Computed values

Mo(CH2CHCH2)Cp(CO) adsorbed on Mo(111) was studied in rev-vdW-DF2, where its shortest molybdenum-molybdenum bond from adsorbate to surface equals 2.63 Å, its d$_{min}$(C–Mo), adsorbate C to surface Mo equals 2.06 Å, its d$_{min}$(H–Mo), adsorbate H to surface Mo equals 2.06 Å, its d$_{min}$(O–Mo), adsorbate O to surface Mo equals 2.21 Å, its largest Mo-C bond length inside the adsorbate equals 2.50 Å and its largest C-H bond length inside the adsorbate equals 1.17 Å.
MoO$_2$(NH)Cl* on the Mo/N-terminated β-Mo$_2$N(001) surface was studied in rev-vdW-DF2 (remark: the program warned about an electronic state), where its shortest molybdenum-molybdenum bond from adsorbate to surface equals 2.71 Å, its d$_{min}$(Cl–Mo), adsorbate Cl to surface Mo equals 2.46 Å, its d$_{min}$(N–Mo), adsorbate N to surface Mo equals 1.96 Å, its d$_{min}$(O–Mo), adsorbate O to surface Mo equals 1.92 Å, its Mo–Cl bond length in the adsorbate equals 2.59 Å and its Mo–N bond length in the adsorbate equals 1.98 Å.